Calculated properties

Q: What does r2SCAN+rVV10 give for AuSbTe (space group P212121)?
A: The magnetic moment per atom is 0.00 μB per atom.

Task: estimate the HSE06+D3 result for carbon diselenide (space group Cmce).
Answer: calculated minimum direct energy gap 2.76 eV, calculated density 3.40 g/cm^3 and energy above the lowest-energy combination of other phases 796 meV atom⁻¹

Task: estimate the r2SCAN meta-GGA result for TlAgS (space group Pbca).
Answer: calculated band gap 0.39 eV

Task: estimate the a learned potential, on a structure that the potential relaxed and DFT didn't result for Li8Ni4GeSi3 (space group P-43m).
Answer: equilibrium volume V0 from ML force field relaxation only (no DFT relaxation) 11.62 A^3/atom, energy of formation ΔEf from a machine-learned interatomic potential at the geometry optimized with that potential rather than DFT -0.344 eV per atom and machine-learned force field energy above the hull of competing phases (MLFF-optimised geometry, not optimised by DFT) 65 meV atom⁻¹

Q: What does r2SCAN meta-GGA give for C1b MnPtSn?
A: The polarised reflectance contrast ΔR at 633 nm is 0 points.

Task: estimate the HSE06 hybrid DFT result for LiGaWMo2O8 (space group Cmc21).
Answer: calculated minimum direct energy gap 3.02 eV, calculated band gap in the presence of spin-orbit coupling 2.95 eV, calculated density 6.94 g/cm^3 and energy above the lowest-energy combination of other phases -11 meV atom⁻¹

Task: estimate the HSE06 hybrid DFT result for Li2BiSbO6 (space group R3).
Answer: calculated band gap 3.30 eV

Q: What does r2SCAN meta-GGA give for Y2NbN3 (space group P63/mmc)?
A: The cell volume per atom is 12.9 A^3/atom.